compound	case	functional	zero-point correction to the reaction energy (from the separated reactants to the separated products) [eV]
hydroxylated α-Al2O3(0001), with 5.1 terminal OH and 5.1 bridging OH per nm²	etch step *Al + *OH + HI(g) → *Al-I + H2O(g) (HI turning OH into H2O), 1.37 nm² cell	r2SCAN+rVV10	0.08